Formula, Symmetry, System, Theory, Theoretical band gap [eV]
iron trigallide (FeGa3), P4_2/mnm, uniaxially strained by -1.5% along [100], HSE, 0.98